Within DFT-HSE06, InMg2SbO6 (space group R3, no. 146) (-1% [0001] uniaxial strain) is found to have a lattice constant a of 5.255 Å, a lattice constant c of 13.96 Å, a density of 5.691 g/cm³, a mean distance to the nearest neighbour of 2.010 Å, a shortest distance from In to its first shell of neighbours of 2.098 Å and a longest distance from In to its first shell of neighbours of 2.258 Å. When unstrained InMg2SbO6 (rhombohedral Mg3TeO6 type, R-3) is measured, the density is 5.43 g/cm³ (X-ray density).
C6H8N2 (space group P2_1/c, no. 14) was studied in r2SCAN+D3(BJ) (remark: doubtful), where its lattice constant a equals 5.470 Å.
Within DFT-PBEsol, Pb3SnCo8Mn4 (space group Pm-3m, no. 221) is found to have a lattice constant a of 5.980 Å, a density of 11.12 g/cm³, a mean distance to the nearest neighbour of 2.571 Å, a shortest distance from Co to its first shell of neighbours of 2.552 Å and a longest distance from Co to its first shell of neighbours of 3.034 Å.
Within DFT-r2SCAN, Sc4RhCo3 (space group P4/mmm) is found to have a lattice constant a of 3.138 Å, a lattice constant c of 12.50 Å, a density of 6.198 g/cm³ and a mean distance to the nearest neighbour of 2.706 Å.